compound, space group, system, functional, remark, result
CdI2-type palladium ditelluride, -, crystal structure from r2SCAN, LAK, "without dispersion, so weakly bound layers or chains may lie too far apart", "product ρλ of resistivity and mean free path (constant mean free path, along a) 13.5 ×10⁻¹⁶ Ω m²; product ρλ of resistivity and mean free path (constant mean free path, along c) 15.1 ×10⁻¹⁶ Ω m²; product ρλ of resistivity and mean free path (constant mean free path, from the conductivity's mean over directions) 14.0 ×10⁻¹⁶ Ω m²"
HI adsorbed on Si-terminated ZrSi2(021) (axes c < a < b), -, -, rev-vdW-DF2, this method missed its lab check, adsorption energy (negative if bound) -0.49 eV
gaseous InCl2(PH3), -, name: dichloro(phosphine)indium, B2GP-PLYP-D3(BJ)//ωB97X-D3(BJ), not checked against measurements, vertical ionization energy 8.09 eV; adiabatic ionization energy 6.96 eV; vertical electron affinity 2.11 eV; adiabatic electron affinity 3.03 eV; anion vertical detachment energy 3.71 eV
"Mo (110), bare", -, "tricarbonyl(trimethylenemethane)ruthenium adsorbed on a full inhibitor layer of butanal (bound by butanal → C4H7O* + ½ H2; 5.9 per nm²), less one molecule per cell,, lateral cell area: 1.54 nm²", rev-vdW-DF2//r2SCAN+rVV10, not checked against measurements, molecular adsorption energy (negative if bound) -0.29 eV
bixbyite In2O3, Ia-3, "Fe on In's site, in its lowest form at each charge", r2SCAN, not checked against measurements, transition level above valence band (+1/0) 0.69 eV; pressure coefficient of the transition level's height above the valence band (+1/0) 6 meV/GPa; pressure coefficient of the transition level's depth below the conduction band (+1/0) 28 meV/GPa
"NH2/NH-terminated β-Si3N4(0001) (6.0 NH2/nm², 6.0 NH/nm²)", -, "etch step (*N)2(*NH)Zr(NH2) + HF(g) → (*N)2(*NH)ZrF + NH3(g) (HF replacing NH2; Zr in place of the reacting Si atom; the site also has a dative bond to *NH), periodic slab with a lateral area of 1.50 nm²", r2SCAN+rVV10, the saddle covers only a later part of the step; the saddle may be that of another motion; charges from the smooth valence density, Bader charge of the reacting Zr atom at the transition state 2.49 e; Bader charge of the reacting N atom at the transition state -1.32 e; Bader charge of the reacting F atom at the transition state -0.78 e; Bader charge of the reacting H atom at the transition state 0.49 e
Pca21-phase Hf0.5Zr0.5O2 with germanium on 3.12% of its cation sites and charge-uncompensated vacancies on 1.56% of its O sites, -, "at zero stress, one Zr16Hf15GeO63 SQS realization, spatially uniform switching, roles of polar and spacer layers exchanged", PBEsol, not checked against measurements, "energy of the reversed state relative to the start, with the dopants left in place 17.3 meV per formula unit; spontaneous polarization (half the charge switched along c) 49.8 μC/cm²"
surface obtained by adding 10.2 Cl atoms per nm² to pristine Si(100) with tilted dimers in p(2×2) order, -, "one impact of a neutral 25 eV Ar atom, incident along the normal, aimed at a point 0.1 Å from the highest atom, which is Cl, on a line that passes 0.10 Å from Cl 1.0 Å above the top and 1.68 Å from Si at the top, slab at 0 K, depths below the host's highest atom, negative above it", r2SCAN molecular dynamics, "one trajectory, not a mean", kinetic energy of the slab (at 86.1 fs) 11.91 eV; kinetic energy of the slab (at 127 fs) 7.92 eV; kinetic energy of the slab (at 211 fs) 7.41 eV; kinetic energy of the slab (at 295 fs) 8.52 eV; kinetic energy of the slab (at 337 fs) 9.53 eV; kinetic energy of the slab (at 421 fs) 8.21 eV
gas-phase dissociative ionization e⁻ + SbMe2(NHMe) → SbMe(NHMe) + CH3⁺ + 2 e⁻, -, -, r2SCAN-D4//ωB97X-D3(BJ), not checked against measurements, thermochemical threshold energy at 0 K 12.36 eV
polar o-ZrO2 co-doped on the cation sublattice with Y (6.25%) and Ta (6.25%), -, "film orientation (001), biaxial strain 0%, one Zr28Y2Ta2O64 SQS, switching path: uniform, via tetragonal", LDA, the same calculation in r2SCAN+rVV10 missed its lab check; probably an upper bound; real films switch at far lower fields, intrinsic coercive field from the path's steepest slope (forward) 10.1 MV/cm; intrinsic coercive field from the path's steepest slope (backward) 9.3 MV/cm
Al3Sc (scandium trialuminide), Pm-3m, "unsupported (111) film with a thickness of 1.89 nm, made, 8-atomic-layer slab, ordered O adsorption on the top side at a coverage of 3.5 × 10¹⁴ atoms/cm²", r2SCAN, -, relaxed interlayer spacing (layers 1 and 2 from the top) 2.453 Å; relaxed interlayer spacing (layers 2 and 3 from the top) 2.379 Å; relaxed interlayer spacing (layers 3 and 4 from the top) 2.366 Å
gas-phase dissociative electron attachment e⁻ + GaMe2(acac) → GaMe2⁻ + acac, -, acac: acetylacetonato, B2GP-PLYP-D3(BJ)//ωB97X-D3(BJ), not checked against measurements, thermochemical threshold energy at 0 K 3.93 eV